Calculated properties

amorphous In2O3, In atom (bonded to 6 O; 3.48 Å from the defect) at an O vacancy (charge +2; the missing O was bonded to 4 In; nearest metals In at 2.5 Å, In at 2.5 Å, In at 2.5 Å, In at 2.7 Å and In at 3.5 Å)
functional: HSE06 on r2SCAN geometries
remark: such values missed their lab check, which had only other elements; a learned potential made the glass
quadrupole coupling C_Q of ¹¹⁵In: -118 MHz

amorphous In-Ga-Zn oxide (In:Ga:Zn = 10:1:1), In atom (bonded to 7 O at 2.10 to 2.56 Å), defect-free, quenched sample 6
functional: LAK on r2SCAN geometries
remark: such values missed their lab check, which had only other elements; a learned potential made the glass
quadrupole coupling C_Q of ¹¹⁵In: -196 MHz

amorphous indium gallium zinc oxide with an atomic ratio of In:Ga:Zn = 4:1:1, In atom (bonded to 6 O; 2.76 Å from the defect) at interstitial H (charge -1; as H on metal; nearest metals Ga at 1.6 Å, In at 2.8 Å, In at 3.1 Å, In at 3.3 Å and Ga at 3.3 Å)
functional: r2SCAN
remark: such values missed their lab check, which had only other elements; a learned potential made the glass; usually not the lowest form at this charge
quadrupole coupling C_Q of ¹¹⁵In: 169 MHz
field-gradient asymmetry η: 0.53

amorphous In-Zn oxide (In:Zn = 5:1), In atom (bonded to 6 O; 2.82 Å from the defect) at interstitial H (charge -1; as a hydroxyl; nearest metals Zn at 2.2 Å, In at 2.3 Å, In at 2.6 Å, In at 2.8 Å and In at 3.4 Å)
functional: r2SCAN
remark: such values missed their lab check, which had only other elements; a learned potential made the glass; it may ionize in a larger cell; metals trap two of the electrons, and in HSE06 such forms are almost never as stable as charge +1
quadrupole coupling C_Q of ¹¹⁵In: -216 MHz
field-gradient asymmetry η: 0.43

amorphous In-Zn oxide (In:Zn = 2:1), In atom (bonded to 6 O; 2.83 Å from the defect) at interstitial H (charge -1; as a hydroxyl; nearest metals In at 2.4 Å, In at 2.5 Å, Zn at 2.6 Å, In at 2.7 Å and In at 2.8 Å)
functional: LAK on r2SCAN geometries
remark: such values missed their lab check, which had only other elements; a learned potential made the glass; it may ionize in a larger cell; metals trap two of the electrons, and in HSE06 such forms are almost never as stable as charge +1; includes a lasting rearrangement of the glass
quadrupole coupling C_Q of ¹¹⁵In: 159 MHz

amorphous indium gallium zinc oxide with an atomic ratio of In:Ga:Zn = 3:2:1, In atom (bonded to 5 O; 3.35 Å from the defect) at interstitial H (charge -1; as H on metal; nearest metals Ga at 1.6 Å, In at 2.3 Å, Zn at 2.7 Å, In at 2.8 Å and In at 3.3 Å)
functional: r2SCAN
remark: such values missed their lab check, which had only other elements; a learned potential made the glass; usually not the lowest form at this charge
quadrupole coupling C_Q of ¹¹⁵In: 248 MHz
field-gradient asymmetry η: 0.60

a-In-Ga-O (cation ratio In:Ga = 2:1), In atom (bonded to 5 O; 2.90 Å from the defect) at an O vacancy (charge +2; the missing O was bonded to 1 In and 2 Ga; nearest metals Ga at 2.6 Å, In at 2.7 Å, In at 2.9 Å, Ga at 2.9 Å and Ga at 3.5 Å)
functional: HSE06 on r2SCAN geometries
remark: such values missed their lab check, which had only other elements; a learned potential made the glass; includes a lasting rearrangement of the glass; the sign means little, as η is near 1
quadrupole coupling C_Q of ¹¹⁵In: 238 MHz

amorphous InGaZnO4 generated with a cooling rate of 270 K/ps, In atom (with a share of the trapped electrons; neighbours O at 2.14, 2.24, 2.25 and 2.29 Å; nearest metal Ga at 2.77 Å; 2.11 Å from the defect) at an O vacancy holding one H (charge -1; as H on metal; the missing O was bonded to 1 In, 1 Ga and 2 Zn; nearest metals Ga at 1.7 Å, Zn at 1.9 Å, In at 2.1 Å, Zn at 2.2 Å and Zn at 3.4 Å)
functional: r2SCAN
remark: such values missed their lab check, which had only other elements; a learned potential made the glass; metals trap two of the electrons, and in HSE06 such forms are almost never as stable as charge +1
quadrupole coupling C_Q of ¹¹⁵In: 224 MHz
field-gradient asymmetry η: 0.62